Calculated properties

α-cristobalite SiO2(101) with 4.9 Cl per nm², one impact of a neutral 25 eV Ar atom, incident along the normal, aimed at a point 0.1 Å from the highest Si atom, on a line that passes 0.79 Å from Cl 1.9 Å above the top and 0.10 Å from Si at the top, slab at 0 K by r2SCAN molecular dynamics (remark: one trajectory, not a mean) => greatest depth of the Ar (below the host's highest atom, negative above it) -1.57 Å, closest approach of the projectile to any Cl atom 1.73 Å, closest approach of the projectile to any O atom 2.36 Å, closest approach of the projectile to any Si atom 2.46 Å, greatest recoil energy of any of the slab's Si atoms 1.53 eV, greatest recoil energy of any of the slab's O atoms 1.95 eV
3C-carborundum (F-43m, #216), Cl interstitial defect (Cl_i), charge state +1 by HSE06 (partly with r2SCAN force constants) + T-matrix (remark: not checked against measurements; the defect's scattering is probably a little low; a charged defect's resonance can depend on the cell's size; from a small supercell, whose images affect the defect strongly) => lowest resonant phonon-scattering frequency (sharp or broad, from the scattering phase shifts) 4.6 THz
gas-phase protolysis Pt(CH3)CpI2 + HI → PtCpI3 + CH4 by r2SCAN-D4//ωB97X-D3(BJ) (remark: the same calculation in ωB97M-V missed its lab check on activation energies) => activation enthalpy at 298 K (from separated reactants, singlet path) 124.3 kJ/mol
bilayer of WSiGeN4 (N-Ge-N-W-N-Si-N from the bottom) on WSiGeN4 (N-Si-N-W-N-Ge-N from the bottom) in AbBcBbA BaAcAaB stacking, stacking notation starts at the bottom, capitals mark anions by optB86b-vdW (remark: not checked against measurements) => valence band maximum relative to the vacuum above -5.041 eV, conduction band minimum relative to the vacuum above -3.497 eV
magnesium monoxide, Rh substituting for Mg (Rh_Mg), charge +2, spin 1/2, about D4h symmetry, nucleus: O with 6 Mg at 2.05 to 2.13 Å, 4.68 Å from the atom with the most spin, mean of 8 alike by DD-PBE0 on HSE06 geometries => isotropic ¹⁷O hyperfine coupling a -0.26 MHz, axial ¹⁷O hyperfine coupling b (A∥ = a + 2b) -0.33 MHz, quadrupole coupling eQVzz/h of ¹⁷O -0.29 MHz, net spin on the atom (in its Voronoi cell) 0.001 electrons
ruthenium monosilicide (Pm-3m, #221), Co substituting for Si (Co_Si) by optB86b-vdW on r2SCAN geometries (remark: not checked against measurements; a structure wasn't relaxed in its final electronic state; may not be converged with the cell's size) => solution energy (against bulk Co and bulk Si) 1.20 eV
a-Ga-Zn-O (cation ratio Ga:Zn = 1:2), Zn atom (neighbours O at 1.92, 2.06 and 2.28 Å; H at 1.55 Å; nearest metal Zn at 3.26 Å; 1.55 Å from the defect) at interstitial H (charge -1; as H on metal; nearest metals Zn at 1.6 Å, Ga at 2.9 Å, Zn at 3.0 Å, Zn at 3.2 Å and Ga at 3.4 Å) by r²SCAN (remark: not checked against measurements; a learned potential made the glass; usually not the lowest form at this charge; without the cell's charged background, about 0.2 eV higher per unit of positive charge; with the core hole its sign may differ) => initial-state Zn 1s binding-energy shift (relative to its element's mean in the defect-free film) -0.10 eV, initial-state Zn 1s binding-energy shift (relative to the same atom without the defect) -0.34 eV
GaAs (space group F-43m) doped with Ca to 1.4×10²¹ cm⁻³ (6.25% substitution of Ga), periodically repeated neutral dopants, lattice constants fixed at the undoped r2SCAN values, no SOC by r²SCAN (remark: the same calculation in HSE06 missed its lab check; the mass is rough, as the band is strongly mixed) => optical effective mass of the holes 0.702 m_e, unscreened plasma energy 1.64 eV
tetragonal strontium titanium trioxide (I4/mcm, #140), Au substituting for Ti (Au_Ti), total magnetic moment 0 μB for q = -1 and 1 μB for q = -2 by HISS (remark: one charge is never the lowest (negative U); depends on the cell's size; may include a distortion of the host itself; such values missed their lab check) => relaxation energy (charge -1, from the geometry of charge -2) 1.39 eV, Huang Rhys factor (charge -1, from the geometry of charge -2) 36, effective phonon energy (charge -1, along the -1/-2 configuration coordinate) 33 meV, relaxation energy (charge -2, from the geometry of charge -1) 1.45 eV, Huang Rhys factor (charge -2, from the geometry of charge -1) 38, effective phonon energy (charge -2, along the -1/-2 configuration coordinate) 33 meV
bare Si0.5Ge0.5(100) in the p(2×2) buckled-dimer reconstruction, etch step (*Ge)(*GeF)(*Si)SiF → the surface without it + SiF2(g) (SiF2 leaving, with its neighbour's F; once the site has reacted with 1 F2), 1.22 nm² slab model by r2SCAN+rVV10 (remark: for the first to leave a perfect terrace; its k-points omit Γ, so the gap may be too wide; one random arrangement of the alloy) => highest occupied level of the slab (after the step, with any gaseous product gone, relative to vacuum) -4.99 eV, lowest unoccupied level of the slab (after the step, with any gaseous product gone, relative to vacuum) -4.51 eV
gaseous ZnEt(OMe), name: ethyl(methoxo)zinc by binary-encounter-Bethe (BEB) theory on G0W0 levels//ωB97X-D3(BJ) (remark: not checked against measurements) => electron-impact ionization rate coefficient (Maxwellian electrons, kT = 2 eV) 3.1e-16 m³/s, electron-impact ionization rate coefficient (Maxwellian electrons, kT = 3 eV) 2.6e-15 m³/s, electron-impact ionization rate coefficient (Maxwellian electrons, kT = 5 eV) 1.7e-14 m³/s, electron-impact ionization rate coefficient (Maxwellian electrons, kT = 10 eV) 9e-14 m³/s
gaseous ScCp2Br⁻, doublet, anion of: bromobis(cyclopentadienyl)scandium by ωB97X-D3(BJ) => zero-point energy 4.583 eV